* ZnGeN<sub>2</sub> (zinc germanium dinitride) (R-3m), (0001) in-plane biaxial strain of -1.2%: PBEsol longitudinal sound speed in the polycrystalline material 7.193 km s⁻¹, polycrystalline transverse sound velocity 3.864 km s⁻¹, Debye temperature derived from elastic moduli 610.7 K